{"compound": "CoGa2F9", "space_group": "C2/m", "method": "r2SCAN+U", "zz component of the Co electric-field-gradient tensor in its principal axis system [×10²¹ V/m²]": 20.9, "electric field gradient asymmetry η at the cobalt nucleus": 0.01, "magnitude of the Co quadrupole coupling constant [MHz]": 212, "highest Co NQR frequency [MHz]": 45.5, "zz component of the Ga electric-field-gradient tensor in its principal axis system [×10²¹ V/m²]": 2.19, "electric field gradient asymmetry η at the gallium nucleus": 0.08}
{"compound": "BaRh2Ga2", "space_group": "#70", "method": "DFT-r2SCAN", "zz component of the Ba electric-field-gradient tensor in its principal axis system [×10²¹ V/m²]": 11.5, "electric field gradient asymmetry η at the barium nucleus": 0.95, "magnitude of the Ba quadrupole coupling constant [MHz]": 65.6, "highest Ba NQR frequency [MHz]": 37.5, "zz component of the Rh electric-field-gradient tensor in its principal axis system [×10²¹ V/m²]": 8.51, "electric field gradient asymmetry η at the rhodium nucleus": 0.00}
{"compound": "SC16 GaAs", "method": "DFT-r2SCAN", "zz component of the Ga electric-field-gradient tensor in its principal axis system [×10²¹ V/m²]": -2.57, "electric field gradient asymmetry η at the gallium nucleus": 0.00, "magnitude of the Ga quadrupole coupling constant [MHz]": 10.6, "highest Ga NQR frequency [MHz]": 5.31, "zz component of the As electric-field-gradient tensor in its principal axis system [×10²¹ V/m²]": -7.51, "electric field gradient asymmetry η at the arsenic nucleus": 0.00}
{"compound": "NiRh2S2", "space_group": "#72", "method": "DFT-r2SCAN", "zz component of the Ni electric-field-gradient tensor in its principal axis system [×10²¹ V/m²]": 3.07, "electric field gradient asymmetry η at the nickel nucleus": 0.76, "magnitude of the Ni quadrupole coupling constant [MHz]": 12.0, "highest Ni NQR frequency [MHz]": 6.58, "zz component of the Rh electric-field-gradient tensor in its principal axis system [×10²¹ V/m²]": -5.27, "electric field gradient asymmetry η at the rhodium nucleus": 0.96}
{"compound": "Ba2Mg6ZnIn", "space_group": "#166", "method": "DFT-r2SCAN", "zz component of the In electric-field-gradient tensor in its principal axis system [×10²¹ V/m²]": -0.74, "electric field gradient asymmetry η at the indium nucleus": 0.00, "magnitude of the In quadrupole coupling constant [MHz]": 13.9, "highest In NQR frequency [MHz]": 2.31}
{"compound": "RbAgCdSe2", "space_group": "#67", "method": "r2SCAN+rVV10", "zz component of the Cd electric-field-gradient tensor in its principal axis system [×10²¹ V/m²]": 4.11, "electric field gradient asymmetry η at the cadmium nucleus": 0.89, "zz component of the Se electric-field-gradient tensor in its principal axis system [×10²¹ V/m²]": 7.46, "electric field gradient asymmetry η at the selenium nucleus": 0.85}
{"compound": "Sc11Ni4Cu9", "space_group": "#65", "method": "DFT-r2SCAN", "zz component of the Ni electric-field-gradient tensor in its principal axis system [×10²¹ V/m²]": 4.47, "electric field gradient asymmetry η at the nickel nucleus": 0.32, "magnitude of the Ni quadrupole coupling constant [MHz]": 17.5, "highest Ni NQR frequency [MHz]": 8.91}
{"compound": "Ba2CaAg6", "space_group": "P6/mmm", "method": "DFT-r2SCAN", "zz component of the Ba electric-field-gradient tensor in its principal axis system [×10²¹ V/m²]": 1.70, "electric field gradient asymmetry η at the barium nucleus": 0.00, "magnitude of the Ba quadrupole coupling constant [MHz]": 9.69, "highest Ba NQR frequency [MHz]": 4.84, "zz component of the Ca electric-field-gradient tensor in its principal axis system [×10²¹ V/m²]": -0.32, "electric field gradient asymmetry η at the calcium nucleus": 0.00}
{"compound": "LiGaF4", "space_group": "#65", "method": "DFT-r2SCAN", "zz component of the Li electric-field-gradient tensor in its principal axis system [×10²¹ V/m²]": 0.077, "electric field gradient asymmetry η at the lithium nucleus": 0.06, "magnitude of the Li quadrupole coupling constant [MHz]": 0.075, "highest Li NQR frequency [MHz]": 0.037, "zz component of the Ga electric-field-gradient tensor in its principal axis system [×10²¹ V/m²]": -8.41, "electric field gradient asymmetry η at the gallium nucleus": 0.62}
{"compound": "La2Ni3AlGe4", "space_group": "#115", "method": "DFT-r2SCAN", "zz component of the La electric-field-gradient tensor in its principal axis system [×10²¹ V/m²]": 5.39, "electric field gradient asymmetry η at the lanthanum nucleus": 0.48, "magnitude of the La quadrupole coupling constant [MHz]": 26.8, "highest La NQR frequency [MHz]": 5.61, "zz component of the Al electric-field-gradient tensor in its principal axis system [×10²¹ V/m²]": -1.25, "electric field gradient asymmetry η at the aluminum nucleus": 0.00}
{"compound": "CaNiAsH2", "space_group": "P63/mmc", "method": "DFT-r2SCAN", "zz component of the H electric-field-gradient tensor in its principal axis system [×10²¹ V/m²]": 0.70, "electric field gradient asymmetry η at the hydrogen nucleus": 0.00, "magnitude of the H quadrupole coupling constant [MHz]": 0.048, "highest H NQR frequency [MHz]": 0.036}
{"compound": "Y3InO", "space_group": "P4/nmm", "method": "DFT-r2SCAN", "zz component of the In electric-field-gradient tensor in its principal axis system [×10²¹ V/m²]": 3.79, "electric field gradient asymmetry η at the indium nucleus": 0.00, "magnitude of the In quadrupole coupling constant [MHz]": 70.7, "highest In NQR frequency [MHz]": 11.8, "zz component of the O electric-field-gradient tensor in its principal axis system [×10²¹ V/m²]": -3.13, "electric field gradient asymmetry η at the oxygen nucleus": 0.00}
{"compound": "Y2Rh3Si", "space_group": "R-3m", "method": "DFT-r2SCAN", "zz component of the Y electric-field-gradient tensor in its principal axis system [×10²¹ V/m²]": 4.67, "electric field gradient asymmetry η at the yttrium nucleus": 0.00, "zz component of the Rh electric-field-gradient tensor in its principal axis system [×10²¹ V/m²]": 10.1, "electric field gradient asymmetry η at the rhodium nucleus": 0.78, "zz component of the Si electric-field-gradient tensor in its principal axis system [×10²¹ V/m²]": -2.63, "electric field gradient asymmetry η at the silicon nucleus": 0.00}
{"compound": "Ba3ZrAs3", "space_group": "#64", "method": "r2SCAN+rVV10", "zz component of the Zr electric-field-gradient tensor in its principal axis system [×10²¹ V/m²]": -6.08, "electric field gradient asymmetry η at the zirconium nucleus": 0.37, "magnitude of the Zr quadrupole coupling constant [MHz]": 25.9, "highest Zr NQR frequency [MHz]": 7.57}
{"compound": "AgHfVO5", "space_group": "C2/c", "method": "DFT-r2SCAN", "zz component of the V electric-field-gradient tensor in its principal axis system [×10²¹ V/m²]": 0.72, "electric field gradient asymmetry η at the vanadium nucleus": 0.17, "magnitude of the V quadrupole coupling constant [MHz]": 0.901, "highest V NQR frequency [MHz]": 0.192}
{"compound": "SrPdIn", "space_group": "#57", "method": "DFT-r2SCAN", "zz component of the Sr electric-field-gradient tensor in its principal axis system [×10²¹ V/m²]": -4.47, "electric field gradient asymmetry η at the strontium nucleus": 0.27, "magnitude of the Sr quadrupole coupling constant [MHz]": 33.0, "highest Sr NQR frequency [MHz]": 5.47, "zz component of the Pd electric-field-gradient tensor in its principal axis system [×10²¹ V/m²]": 8.68, "electric field gradient asymmetry η at the palladium nucleus": 0.19}
{"compound": "C6H3Cl2OTl", "space_group": "#14", "method": "r2SCAN+rVV10", "zz component of the Tl electric-field-gradient tensor in its principal axis system [×10²¹ V/m²]": -13.4, "electric field gradient asymmetry η at the thallium nucleus": 0.17, "zz component of the O electric-field-gradient tensor in its principal axis system [×10²¹ V/m²]": 13.2, "electric field gradient asymmetry η at the oxygen nucleus": 0.64, "magnitude of the O quadrupole coupling constant [MHz]": 8.15, "highest O NQR frequency [MHz]": 2.29}
{"compound": "CaNi2In5", "space_group": "#71", "method": "DFT-r2SCAN", "zz component of the Ca electric-field-gradient tensor in its principal axis system [×10²¹ V/m²]": 1.55, "electric field gradient asymmetry η at the calcium nucleus": 0.29, "magnitude of the Ca quadrupole coupling constant [MHz]": 1.53, "highest Ca NQR frequency [MHz]": 0.325, "zz component of the Ni electric-field-gradient tensor in its principal axis system [×10²¹ V/m²]": 0.64, "electric field gradient asymmetry η at the nickel nucleus": 0.59}
{"compound": "MnIn3O6", "space_group": "#148", "method": "r2SCAN+U", "zz component of the In electric-field-gradient tensor in its principal axis system [×10²¹ V/m²]": 6.92, "electric field gradient asymmetry η at the indium nucleus": 0.86, "magnitude of the In quadrupole coupling constant [MHz]": 129, "highest In NQR frequency [MHz]": 20.2}
{"compound": "BaSr2ZrO5", "space_group": "#71", "method": "DFT-r2SCAN", "zz component of the Ba electric-field-gradient tensor in its principal axis system [×10²¹ V/m²]": 13.2, "electric field gradient asymmetry η at the barium nucleus": 0.17, "magnitude of the Ba quadrupole coupling constant [MHz]": 75.4, "highest Ba NQR frequency [MHz]": 37.9, "zz component of the Sr electric-field-gradient tensor in its principal axis system [×10²¹ V/m²]": -7.40, "electric field gradient asymmetry η at the strontium nucleus": 0.83}
{"compound": "GdTiO3Cl", "space_group": "#12", "method": "DFT-r2SCAN", "zz component of the Gd electric-field-gradient tensor in its principal axis system [×10²¹ V/m²]": -20.1, "electric field gradient asymmetry η at the gadolinium nucleus": 0.51, "magnitude of the Gd quadrupole coupling constant [MHz]": 617, "highest Gd NQR frequency [MHz]": 322, "zz component of the Ti electric-field-gradient tensor in its principal axis system [×10²¹ V/m²]": 3.86, "electric field gradient asymmetry η at the titanium nucleus": 0.47}
{"compound": "K3Na2TiF9", "space_group": "#164", "method": "DFT-r2SCAN", "zz component of the Na electric-field-gradient tensor in its principal axis system [×10²¹ V/m²]": -0.009, "electric field gradient asymmetry η at the sodium nucleus": 0.00, "magnitude of the Na quadrupole coupling constant [MHz]": 0.023, "highest Na NQR frequency [MHz]": 0.011, "zz component of the Ti electric-field-gradient tensor in its principal axis system [×10²¹ V/m²]": 0.048, "electric field gradient asymmetry η at the titanium nucleus": 0.00}
{"compound": "WMo3Fe8", "space_group": "#160", "method": "DFT-r2SCAN", "zz component of the W electric-field-gradient tensor in its principal axis system [×10²¹ V/m²]": -0.03}
{"compound": "Ce2Ru2Al", "space_group": "#64", "method": "DFT-r2SCAN", "zz component of the Ru electric-field-gradient tensor in its principal axis system [×10²¹ V/m²]": 19.2, "electric field gradient asymmetry η at the ruthenium nucleus": 0.53, "magnitude of the Ru quadrupole coupling constant [MHz]": 213, "highest Ru NQR frequency [MHz]": 61.0, "zz component of the Al electric-field-gradient tensor in its principal axis system [×10²¹ V/m²]": -3.66, "electric field gradient asymmetry η at the aluminum nucleus": 0.89}